DFT results

| Compound | Method | Result |
|---|---|---|
| Hf5Si3 deposited on Si (111), with segregated Y | r²SCAN | interfacial energy 0.64 J/m² |
| cubic AlP (110)/trigonal SrMg2As2 (0001) heterojunction | r2SCAN+rVV10 with HSE06 band edges | valence band lineup (AlP measured from SrMg2As2) -0.51 eV; conduction band lineup (AlP measured from SrMg2As2) -0.11 eV |